| Crystal | Symmetry | System | Functional | Ta-N bond length (most elongated bond) under a biaxial strain of 10% [angstrom] | Ta-N bond length (most elongated bond) under a biaxial strain of 12% [angstrom] | Ta-N bond length (most elongated bond) under a biaxial strain of 14% [angstrom] |
|---|---|---|---|---|---|---|
| TaN | P-6m2 | WC-type structure, in biaxial tension in (0001), equal strains in the plane, free along its normal | r²SCAN | 2.334 | 2.359 | 2.384 |